Calculated properties

We ran DFT (LDA) on the (100) facet of YZnAsO (P4/nmm) (4.0 Å film) and found that its conduction band minimum below the vacuum level is 3.18 eV.

When an isolated sheet of PdPtBr₂Cl₂ is calculated with DFT (LDA) (remark: doubtful), the conduction band minimum below the vacuum level is 5.07 eV.

When the (110) facet of α-CsCl (Pm3̄m) (14.1 Å film) is calculated with hybrid DFT (HSE06), the conduction band minimum below the vacuum level is 0.92 eV.

When a sheet of orthorhombic TlF (Pbcm) (1 layer) is calculated with DFT (LDA), the conduction band minimum below the vacuum level is 2.56 eV.